Simulation summary

Calculations on Ga substituting for In in ZrNi4In in F-43m (1 in 4) with mBEEF yield a mean density of states in a window of roughly ±0.4 eV centred on EF of 0.779 states/eV per atom.

Calculations on the NbLaSi3(11-20) surface in P63/mmc (6.2 Å film) with DFT-HSE06 yield a calculated E_gap of 0.00 eV.